First-principles data

| Compound | System | Theory | Remark | ΔETS relative to the clean surface (gas-phase reference for both) [eV] |
|---|---|---|---|---|
| the reaction CH3OH* → CH3* + OH* on Ru(0001) precovered with 1.3 (Cp) per nm² | 1.59 nm² cell | RPBE//rev-vdW-DF2 | a structure isn't fully relaxed; a lower path, on which other bonds change too, may exist; the clean surface's cell may differ in width | -0.18 |
| HCOOH(ads) → HCOO(ads) + H(ads) on MeCp-covered Ir(111) (1.9 MeCp/nm²) | A = 1.61 nm² | rev-vdW-DF2 | this method missed its lab check on clean surfaces' barriers; the clean surface's cell may differ in width | -0.11 |
| reaction MoO2(acac)2* + O* → MoO2(CH3C(O)CC(CH3)O)(acac)* + OH* on Mo(110) precovered with 4.6 O per nm² | 1.75 nm² cell, acac: acetylacetonate | r²SCAN+rVV10//rev-vdW-DF2 | the same calculation in rev-vdW-DF2 missed its lab check on clean surfaces' barriers; the clean surface's cell may differ in width | 0.81 |